DFT results

Calculations on Y3GaO6 in Cmc21 with PBEsol yield a volume per atom of 13.0 Å3/atom.
Calculations on trigonal Pt1 S6 Se2 Zr3 in P3m1 (-3% biaxial strain in the (0001) plane) with HSE06+D3 yield a volume per atom of 22.2 Å3/atom.